Simulation summary

1. Hf2ZrGeO8 [No. 160]: r²SCAN volume 10.4 Å³/atom
2. Hf2Ni2Al [No. 127], +0.8% biaxial strain in the (001) plane: GGA-PBE volume 16.2 Å³/atom